{"compound": "a regular C-C bond with added 2 H near the interface of SiO2 on the polar faces of 4H-SiC (model 4)", "system": "1.1 Å into the 4H-SiC from interface 1, the Si face, (0001), of 4H-SiC against SiO2", "method": "HSE", "remark": "one site in one model; the passivant doesn't stay bonded at the defect; its depth differs with its charge; this method missed its lab check", "transition level above valence band of 4H-SiC (+2/0) [eV]": 0.52}